Task: estimate the r2SCAN result for intermetallic MgPt [P213, #198].
Answer: mass density 11.33 g/cm^3, signed distance to the hull of all other phases (positive above) 158 meV atom⁻¹ and density of states at the Fermi level 0.39 per eV per atom

Task: estimate the r2SCAN result for ordered Ba0.5Sr0.5Mg2N2 [P-3m1, #164].
Answer: mass density 4.18 g/cm^3, signed distance to the hull of all other phases (positive above) 37 meV atom⁻¹ and cohesive energy (E_coh) 3.79 eV atom⁻¹

Task: estimate the r2SCAN result for LaRh6Ge4 [P-6m2].
Answer: mass density 10.04 g/cm^3, signed distance to the hull of all other phases (positive above) -41 meV atom⁻¹, cohesive energy (E_coh) 5.52 eV atom⁻¹ and density of states at the Fermi level 0.34 per eV per atom

Task: estimate the r2SCAN+rVV10 result for CaMnHgP2 (calcium manganese mercury phosphide) [P21/m, #11].
Answer: mass density 5.74 g/cm^3 and cohesive energy (E_coh) 3.42 eV atom⁻¹

Q: What does r2SCAN give for Zr2GeWN6 [R3, #146]?
A: The mass density is 6.92 g/cm^3 and the cohesive energy (E_coh) is 6.07 eV atom⁻¹.

Q: What does r2SCAN give for Sc3NbH8 (scandium niobium hydride) [I4/mmm, #139]?
A: The mass density is 3.80 g/cm^3, the signed distance to the hull of all other phases (positive above) is -19 meV atom⁻¹, the cohesive energy (E_coh) is 3.75 eV atom⁻¹ and the density of states at the Fermi level is 0.11 per eV per atom.

Q: What does r2SCAN give for Pt7Ga [Fm-3m]?
A: The mass density is 19.53 g/cm^3, the signed distance to the hull of all other phases (positive above) is 17 meV atom⁻¹ and the density of states at the Fermi level is 1.28 per eV per atom.

Task: estimate the r2SCAN result for Ni3InAs (nickel indium arsenide) [P-6m2, #187].
Answer: mass density 8.64 g/cm^3 and density of states at the Fermi level 0.59 per eV per atom

Task: estimate the LDA result for RhAu3Cd4 [P4/mmm].
Answer: mass density 13.91 g/cm^3 and density of states at the Fermi level 0.30 per eV per atom

Q: What does r2SCAN+rVV10 give for Sc3Be2Si2As [P-6m2, #187]?
A: The mass density is 3.59 g/cm^3, the signed distance to the hull of all other phases (positive above) is 38 meV atom⁻¹, the cohesive energy (E_coh) is 4.98 eV atom⁻¹ and the density of states at the Fermi level is 0.23 per eV per atom.

Task: estimate the r2SCAN result for GaPO4 [P21/c, #14].
Answer: mass density 3.49 g/cm^3, signed distance to the hull of all other phases (positive above) 36 meV atom⁻¹ and cohesive energy (E_coh) 5.21 eV atom⁻¹
When GaPO4 (P3121) is measured, the density is 3570 kg/m³.

Q: What does r2SCAN+rVV10 give for TlCu3TiSe4 (thallium copper titanium selenide) [P-43m, #215]?
A: The mass density is 5.77 g/cm^3 and the cohesive energy (E_coh) is 3.89 eV atom⁻¹.

Task: estimate the r2SCAN result for CaC (calcium carbide) [Cmcm, #63].
Answer: mass density 2.66 g/cm^3, cohesive energy (E_coh) 4.69 eV atom⁻¹ and density of states at the Fermi level 0.276 per eV per atom

Q: What does r2SCAN+rVV10 give for LiBaBi [P63/mmc]?
A: The mass density is 5.92 g/cm^3, the signed distance to the hull of all other phases (positive above) is -70 meV atom⁻¹ and the cohesive energy (E_coh) is 3.17 eV atom⁻¹.

Q: What does r2SCAN+rVV10 give for Mg3InS4 (magnesium indium sulfide) [P4/mmm, #123]?
A: The mass density is 3.48 g/cm^3, the signed distance to the hull of all other phases (positive above) is 83 meV atom⁻¹, the cohesive energy (E_coh) is 3.92 eV atom⁻¹ and the density of states at the Fermi level is 0.07 per eV per atom.

Task: estimate the r2SCAN result for LuPtP [P-6m2].
Answer: mass density 12.22 g/cm^3, cohesive energy (E_coh) 5.88 eV atom⁻¹ and density of states at the Fermi level 0.324 per eV per atom

Q: What does vdW-DF3-opt2 give for Cd2PtTe2Br4 [P-3m1, #164]?
A: The mass density is 6.49 g/cm^3 and the signed distance to the hull of all other phases (positive above) is 22 meV atom⁻¹.

Q: What does r2SCAN give for intermetallic Sc4Pt3 [P4/mmm, #123]?
A: The mass density is 9.21 g/cm^3, the signed distance to the hull of all other phases (positive above) is 93 meV atom⁻¹, the cohesive energy (E_coh) is 5.85 eV atom⁻¹ and the density of states at the Fermi level is 0.92 per eV per atom.

Task: estimate the PBE result for LuSeF [Cmcm, #63].
Answer: mass density 7.12 g/cm^3, signed distance to the hull of all other phases (positive above) 30 meV atom⁻¹ and cohesive energy (E_coh) 5.41 eV atom⁻¹

Task: estimate the r2SCAN result for KNO3 [R3m, #160].
Answer: mass density 2.22 g/cm^3, signed distance to the hull of all other phases (positive above) -142 meV atom⁻¹ and cohesive energy (E_coh) 3.89 eV atom⁻¹
Experiment gives KNO3 (Pnma) a density of 2.1 g/cm³ (298 K) and a cohesive energy of 1804.1 kJ/mol (298 K).

Q: What does r2SCAN give for LiCuTi2O3 [P4/mmm]?
A: The mass density is 5.22 g/cm^3, the signed distance to the hull of all other phases (positive above) is 261 meV atom⁻¹, the cohesive energy (E_coh) is 5.52 eV atom⁻¹ and the density of states at the Fermi level is 0.32 per eV per atom.

Q: What does r2SCAN give for Cs2TeO3 [P-3, #147]?
A: The mass density is 4.58 g/cm^3, the signed distance to the hull of all other phases (positive above) is -122 meV atom⁻¹ and the cohesive energy (E_coh) is 3.64 eV atom⁻¹.

Task: estimate the r2SCAN result for VMo2B4 (vanadium molybdenum boride) [Immm, #71].
Answer: mass density 7.35 g/cm^3, signed distance to the hull of all other phases (positive above) 24 meV atom⁻¹, cohesive energy (E_coh) 6.42 eV atom⁻¹ and density of states at the Fermi level 0.37 per eV per atom

Q: What does optB86b-vdW give for InPS4 [Cmcm, #63]?
A: The mass density is 3.21 g/cm^3 and the signed distance to the hull of all other phases (positive above) is 35 meV atom⁻¹.
Experimentally, InPS4 (tetragonal, I-4) has a density of 3.177 g/cm³ (calculated from X-ray cell).

Q: What does r2SCAN+D4 give for AuBTe2 [Ibam, #72]?
A: The mass density is 7.89 g/cm^3, the signed distance to the hull of all other phases (positive above) is 179 meV atom⁻¹ and the density of states at the Fermi level is 0.01 per eV per atom.

Q: What does r2SCAN+rVV10 give for CsScBrCl2 [Cmcm]?
A: The mass density is 3.74 g/cm^3, the signed distance to the hull of all other phases (positive above) is 4 meV atom⁻¹, the cohesive energy (E_coh) is 4.05 eV atom⁻¹ and the density of states at the Fermi level is 0.34 per eV per atom.

Q: What does r2SCAN give for NbP (niobium phosphide) [P63/mmc, #194]?
A: The mass density is 6.44 g/cm^3, the signed distance to the hull of all other phases (positive above) is 73 meV atom⁻¹, the cohesive energy (E_coh) is 5.94 eV atom⁻¹ and the density of states at the Fermi level is 0.48 per eV per atom.
Measurements on NbP (β, I41md) find a density of 6.54 g/cm³ (X-ray).

Q: What does r2SCAN give for LiZnVO4 [Ima2]?
A: The mass density is 4.33 g/cm^3, the signed distance to the hull of all other phases (positive above) is 109 meV atom⁻¹ and the cohesive energy (E_coh) is 4.94 eV atom⁻¹.
Experiment gives LiZnVO4 (spinel, Fd-3m) a density of 4.34 g/cm³ (high-pressure spinel form, X-ray density).

Task: estimate the r2SCAN result for Li2AlSn4 [P4/mbm].
Answer: mass density 5.54 g/cm^3, signed distance to the hull of all other phases (positive above) 81 meV atom⁻¹, cohesive energy (E_coh) 2.94 eV atom⁻¹ and density of states at the Fermi level 0.38 per eV per atom

Task: estimate the PBEsol result for intermetallic RaPb3 [P63/mmc, #194].
Answer: mass density 10.17 g/cm^3 and density of states at the Fermi level 0.51 per eV per atom

Q: What does r2SCAN+rVV10 give for NaCaBiSeS2 [Imm2, #44]?
A: The mass density is 4.78 g/cm^3, the signed distance to the hull of all other phases (positive above) is 37 meV atom⁻¹ and the cohesive energy (E_coh) is 3.83 eV atom⁻¹.

Task: estimate the r2SCAN+rVV10 result for intermetallic NaPbBi [Cmmm, #65].
Answer: mass density 8.44 g/cm^3, cohesive energy (E_coh) 2.50 eV atom⁻¹ and density of states at the Fermi level 0.377 per eV per atom